First-principles data

We ran TASK on Ba6IrPt [R-3] and found that its near-Fermi-level density of states (DOS, window half-width ≈ 0.2 eV) is 0.895 states/eV per atom.
When the Cl5Fr2OW(100) surface [No. 107] (3.6 Å thin film) is calculated with r2SCAN+rVV10, the near-Fermi-level density of states (DOS, window half-width ≈ 0.2 eV) is 0.536 states/eV per atom.
We ran DFT (PBEsol) on CrRh2 [No. 194] and found that its near-Fermi-level density of states (DOS, window half-width ≈ 0.2 eV) is 0.791 states/eV per atom.
We ran DFT (LDA) on the (111) surface of Cu3Si [Pm-3m] (6.2 Å film) and found that its near-Fermi-level density of states (DOS, window half-width ≈ 0.2 eV) is 0.382 states/eV per atom.
We ran r2SCAN-L on the Al4CoRhRu2(11-20) surface [No. 160] (6.2 Å thin film) and found that its near-Fermi-level density of states (DOS, window half-width ≈ 0.2 eV) is 0.745 states/eV per atom.
We ran DFT (LDA) on the AuBiCuSn(11-20) surface [No. 156] (4.4 Å thin film) and found that its near-Fermi-level density of states (DOS, window half-width ≈ 0.2 eV) is 0.493 states/eV per atom.
When Hf2NiZr [No. 123] is calculated with HSE12, the near-Fermi-level density of states (DOS, window half-width ≈ 0.2 eV) is 0.682 states/eV per atom and the average Fermi velocity is 3.715 10⁵ m/s.
When the HfNb2P(010) surface [No. 63] (14.7 Å thin film) is calculated with r2SCAN+SOC, the near-Fermi-level density of states (DOS, window half-width ≈ 0.2 eV) is 0.622 states/eV per atom.